First-principles data

harmonic transition-state theory on rev-vdW-DF2 gives the decomposition of SiH2I2* into SiH2I* and I* over Si-terminated C54 TiSi2(111) with CH3CH(CH3)O preadsorbed at 4.4 × 10¹⁴ cm⁻² (surface cell area 1.36 nm²) (remark: this method missed its lab check on clean surfaces' barriers; the surface itself rearranges; the layer rearranges into a lower form than its reference; an adsorbed state may be short-lived; the layer has a lower arrangement that the search missed; counts from the reactant's rearranged layer; the top may be too high, as its layer is in a higher form than the reactant's; the search may have missed a lower arrangement of the layer; getting through the layer probably has a higher barrier; no saddle, and the path may rise further) a log10 of the forward rate constant in s⁻¹ (200 °C) of -1.5, a log10 of the forward rate constant in s⁻¹ (300 °C) of 0.8 and a log10 of the forward rate constant in s⁻¹ (400 °C) of 2.4.
harmonic transition-state theory on r2SCAN+rVV10//rev-vdW-DF2 gives the reaction Cu(hfac)(vtms)* + H* → Cu(vtms)* + Hhfac* on Al-terminated θ-CuAl2(001) precovered with 13.7 H per nm² (1.83 nm² cell, Hhfac: hexafluoroacetylacetone (enol), hfac: hexafluoroacetylacetonate, vtms: vinyltrimethylsilane, SiC5H12) (remark: the same calculation in rev-vdW-DF2 missed its lab check on clean surfaces' barriers; the surface itself rearranges; the layer rearranges into a higher form than its reference, and a lower one may exist; it may split as it lands; may include a further rebuilding of the surface; may be too fast, as any rise to the separated fragments isn't counted) a log10 of the forward rate constant in s⁻¹ (200 °C, per site at unit coverages) of -8.2, a log10 of the forward rate constant in s⁻¹ (300 °C, per site at unit coverages) of -4.4 and a log10 of the forward rate constant in s⁻¹ (400 °C, per site at unit coverages) of -1.7.